Computed values

initially clean Ge(100)-p(2×2) with buckled dimers after adsorption of 4.7 I atoms per nm², removal of one surface atom as GeI4(g), lateral cell area of 1.28 nm² by RPBE//r2SCAN+rVV10 (remark: not checked against measurements; an upper bound) -> removal energy (at the easiest site found, with any ligands taken from the surface) 3.04 eV
wurtzite aluminum nitride (space group P63mc), Li-vacancy pair (Li_Al–V_N), charge +1, atom: Al with 4 N at 1.81 to 2.24 Å and 1 Al at 2.64 Å, 2.6 Å from the defect by r2SCAN ΔSCF (remark: such values missed their lab check, which had only other elements) -> core-level Al 2p binding-energy shift (relative to the perfect crystal) 1.05 eV, initial-state part of the Al 2p shift (relative to the perfect crystal) 1.04 eV, final-state (screening) part of the Al 2p shift (relative to the perfect crystal) 0.01 eV
amorphous InGaZnO4, Zn atom (bonded to 4 O; 3.35 Å from the defect) at interstitial H (charge +1; as a hydroxyl; nearest metals In at 2.5 Å, Zn at 2.5 Å, Zn at 2.5 Å, Ga at 2.8 Å and Zn at 3.1 Å) by DFT (r2SCAN) (remark: not checked against measurements; a learned potential made the glass; without the cell's charged background, about 0.2 eV higher per unit of positive charge; with the core hole its sign may differ) -> initial-state Zn 1s binding-energy shift (relative to its element's mean in the defect-free film) 0.01 eV, initial-state Zn 1s binding-energy shift (relative to the same atom without the defect) 0.07 eV
Ga vacancy with added 3 H near the interface of pseudomorphic Al0.25Ga0.75N on GaN(0001), 4.2 Å into the Al0.25Ga0.75N from interface 1, the Ga face, (0001), of GaN against Al0.25Ga0.75N by HISS (remark: one site in one model; not checked against measurements) -> passivation reaction energy (negative if exothermic) exchanging atoms with H2 molecules (Fermi level at mid-gap of GaN) -7.36 eV
β-gallium(III) oxide, Sb at the Ga position (Sb_Ga), 6-coordinate Ga site, mean Ga–O bond length 2.00 Å, spin-only moments 1 μB (charge +1) and 0 μB (charge 0) by DFT (r2SCAN) (remark: one charge is never the lowest (negative U); the host also self-traps holes; from an extrapolated curve; such barriers missed their lab check, and real ones can be far lower) -> Marcus capture barrier (hole capture at charge 0) 0.60 eV
initial complex formed between Ta(CH3)3Cl2 and PH3 in the gas phase before protolytic cleavage to Ta(CH3)2(PH2)Cl2 and CH4, 2S+1 = 1 by ωB97X-D3(BJ) -> entropy at 298 K and 1 bar relative to the separated reactants -158.1 J/(mol K), total Hirshfeld charge on the first reactant's atoms -0.23 e
HfZrO4 (space group Pc), La on Hf's site next to Y on Zr's site, polar orthorhombic phase, Hf and Zr in alternate (001) planes, charge -1, spin 1/2, about C1 symmetry, nucleus: O with 2 Hf at 2.13 to 2.20 Å, 1 Zr at 2.27 Å and 1 O at 2.28 Å, with the most spin by PBEsol on HSE06 geometries (remark: this charge is never the stable one; the defect's images may have set the spin's place) -> isotropic ¹⁷O hyperfine coupling a -32.6 MHz, axial ¹⁷O hyperfine coupling b (A∥ = a + 2b) -68.9 MHz, quadrupole coupling eQVzz/h of ¹⁷O -6.08 MHz, net spin on the atom (in its Voronoi cell) 0.446 electrons
reactant complex for Si(OCH3)3(CH2CH2CH3) + cyclo[NHSiH2NHSiH2] → Si(OCH3)2(CH2CH2CH3)(NHSiH2NHSiH2OCH3) in the gas phase, singlet; second reactant: a molecular model of a silazane ring of two Si; surface modeled: silicon nitride by ωB97X-D3(BJ) -> total Hirshfeld charge on the first reactant's atoms 0.10 e
the reaction Ni(tmeda)(C2H4)Cl* → Ni(tmeda)Cl* + C2H4* on Ni(111), tmeda: tetramethylethylenediamine by RPBE//rev-vdW-DF2 (remark: this method puts whole depositions too far uphill) -> reaction energy (each species adsorbed separately) -1.12 eV
initially bare 4H-SiC(11-20), after adsorbing 14.9 H per nm², 1.07 nm² cell by HSE06//r2SCAN+rVV10 (remark: r2SCAN+rVV10 missed its lab check on level shifts) -> shift of the vacuum level from the unmodified surface (against the potential deep in the slab) -0.91 eV
amorphous ternary oxide containing indium and zinc in a mole ratio of 1 to 5, O atom (bonded to 1 In and 3 Zn; 2.98 Å from the defect) at an O vacancy holding one H (charge -1; as H on metal; the missing O was bonded to 1 In and 3 Zn; nearest metals Zn at 1.9 Å, Zn at 2.0 Å, Zn at 2.1 Å, In at 2.6 Å and Zn at 3.1 Å) by HSE06 on r2SCAN geometries (remark: such values missed their lab check; a learned potential made the glass; metals trap two of the electrons, and in HSE06 such forms are almost never as stable as charge +1) -> quadrupole coupling C_Q of ¹⁷O -2.17 MHz
monoclinic HfO2 (space group P21/c), Nb on Hf's site next to interstitial O, charge -1 by DFT (r2SCAN) (remark: such values missed their lab check) -> initial-state O 1s binding-energy shift from the perfect crystal (one atom 1.0 Å from the defect's centre) -0.55 eV, initial-state O 1s binding-energy shift from the perfect crystal (one atom 1.9 Å from the defect's centre) -0.07 eV, initial-state O 1s binding-energy shift from the perfect crystal (one atom 2.0 Å from the defect's centre) -0.05 eV, initial-state O 1s binding-energy shift from the perfect crystal (one atom 2.1 Å from the defect's centre) -0.22 eV, initial-state O 1s binding-energy shift from the perfect crystal (one atom 2.5 Å from the defect's centre, the lower in value of 2 sorts there) 0.00 eV, initial-state O 1s binding-energy shift from the perfect crystal (one atom 2.5 Å from the defect's centre, the higher in value of 2 sorts there) 0.30 eV
antipolar orthorhombic Pbca Hf0.5Zr0.5O2 with cation fractions of 6.25% strontium and 6.25% tungsten, fully relaxed, single Hf14Zr14Sr2W2O64 SQS by DFT (r2SCAN) (remark: not checked against measurements) -> energy relative to the polar Pca21 phase -10.2 meV per formula unit
amorphous 1:2:1 indium-gallium-zinc oxide, In atom (neighbours O at 2.09, 2.12, 2.13, 2.16 and 2.34 Å; nearest metal Ga at 3.06 Å; 4.86 Å from the defect) at an O vacancy holding one H (charge 0; as H on metal; the missing O was bonded to 1 In, 1 Ga and 1 Zn; nearest metals Zn at 1.7 Å, Ga at 2.0 Å, In at 2.6 Å, Ga at 3.1 Å and Ga at 3.3 Å) by HSE06 on r2SCAN geometries (remark: not checked against measurements; a learned potential made the glass; it may ionize in a larger cell; this method's Ga and In couplings were 30 to 70% too small in two measured radicals; the isotropic part lacks core polarization; this form is never the stable one in HSE06) -> isotropic ¹¹⁵In hyperfine coupling 232 MHz, principal ¹¹⁵In hyperfine value (smallest in size) 230 MHz, principal ¹¹⁵In hyperfine value (middle in size) 231 MHz, principal ¹¹⁵In hyperfine value (largest in size) 235 MHz
a Ge vacancy near the interface of SiO2 on relaxed Si0.25Ge0.75(001), 9.0 Å into the Si0.25Ge0.75 from interface 2, at a site bonded to 3 Ge + 1 Si, Fermi level at the VBM of Si0.25Ge0.75, against Ge by DFT (r2SCAN) (remark: one site in one model; not converged with the cell's size; not checked against measurements) -> formation energy (charge +1) 3.68 eV, formation energy (charge -2) 3.57 eV, formation energy (charge -3) 4.23 eV
Si vacancy near the interface of HfO2/SiO2 on Si0.75Ge0.25(001) pseudomorphically strained to Si, interface 4, lower (001) surface of Si0.75Ge0.25 adjoining SiO2: site 3.1 Å within Si0.75Ge0.25, bonded to 2 Ge + 2 Si by TASK (remark: one site in one model; one charge is only metastable; a nearby site is lower; a lower state of another sort isn't counted; not converged with the cell's size; the same calculation in HSE06 missed its lab check) -> transition level above valence band of Si0.75Ge0.25 (+1/0) -0.24 eV
HfSiO4 (space group I41/amd), Zn on Hf's site, net spin 0 μB at charge 0 and 1 μB at charge -1, in a metastable form at charge -1 by hybrid DFT (HSE06) (remark: one charge is never the lowest (negative U)) -> mass-weighted displacement ΔQ between the charge states (0/-1) 6.27 amu^½ Å, largest displacement of an atom between the charge states (0/-1) 0.89 Å
polar orthorhombic HfO2 (space group Pca2_1) with 3.12% of the cations replaced by Sc and 1.56% of the anions replaced by H, zero stress, single Hf31ScO63H SQS, homogeneous polarization switching via Pbcm, O ions crossing the cation planes by DFT (r2SCAN) (remark: the same calculation in r2SCAN+rVV10 missed its lab check; real films switch at far lower fields) -> intrinsic coercive field from the path's steepest slope (forward) 17.9 MV/cm, intrinsic coercive field from the path's steepest slope (backward) 18.0 MV/cm
clean W(110) surface, band of the antisymmetric C-H stretch of CH3 bonded to Si and W (2 modes per cell) at the reacting site after the step SiMe3(NMe2) → SiMe3* + NMe2*, lateral cell size 1.1 nm² by DFT (PBEsol) (remark: such values missed their lab check in r2SCAN+rVV10; the product may have lower forms) -> harmonic wavenumber (intensity-weighted mean) 3040 cm-1
zincblende gallium(III) arsenide (space group F-43m), B-O pair (B_Ga–O_As), charge 0, spin 1/2, about C3v symmetry, nucleus: As with 1 B at 2.06 Å and 3 Ga at 2.47 to 2.49 Å, 2.06 Å from the atom with the most spin, mean of 3 alike by PBEsol on HSE06 geometries (remark: this charge is never the stable one; the isotropic part lacks core polarization; in a test radical the isotropic part was over 25% off the all-electron value) -> isotropic ⁷⁵As hyperfine coupling a -18.2 MHz, axial ⁷⁵As hyperfine coupling b (A∥ = a + 2b) 2.00 MHz
pseudomorphic Si0.5Ge0.5 on Si(001), Ge atom (bonded to 3 Si at 2.40 to 2.67 Å and 1 Ge at 2.52 Å; 2.1 Å from the defect's centre; 6.0 Å into the Si0.5Ge0.5 from the interface) at a Ge vacancy (charge -2; 4.9 Å into the Si0.5Ge0.5 from the interface) in a stack by HSE06 ΔSCF (remark: atoms' shifts narrowly missed their lab check; one small model of the interface) -> core-level Ge 2p binding-energy shift (relative to the same atom without the defect) -0.91 eV
Mo deposition on an Mo(111) substrate by thermal ALD with sequential exposures to MoF6 and then H2O, doses: 10 Pa for 2 s then 100 Pa for 10 s, with 5 s purges by a mean-field microkinetic model on rev-vdW-DF2 (worse than guessing on published processes) (remark: this model missed its lab check; saturation is unsure, as dense layers rebuild the surface; no growth of Mo, with solid MoF3 favoured; that may be false, as this functional puts deposition too far uphill) -> net Mo growth per cycle (100 °C) 0.00 atoms/nm²
gas-phase abstraction Ru(cymene)(tmm) + F → Ru(cyclo[C(CH(CH3)2)CHCHC(CH2)CHCH])(tmm) + HF, cymene: p-cymene, tmm: trimethylenemethane by transition-state theory with Eckart tunneling on PBE0-D3(BJ)//ωB97X-D3(BJ) (remark: not checked against measurements; in ωB97M-V at 300 °C it's limited by collisions, so only an upper bound; overstated, as the saddle lies below the reactants) -> log10 of the rate constant in cm³ molecule⁻¹ s⁻¹ (100 °C, high-pressure limit) -9.3, log10 of the rate constant in cm³ molecule⁻¹ s⁻¹ (200 °C, high-pressure limit) -9.2, log10 of the rate constant in cm³ molecule⁻¹ s⁻¹ (300 °C, high-pressure limit) -9.2, log10 of the rate constant in cm³ molecule⁻¹ s⁻¹ (400 °C, high-pressure limit) -9.2
gaseous FeH2, name: iron dihydride by ωB97M-V//ωB97X-D3(BJ) -> adiabatic electron affinity 1.08 eV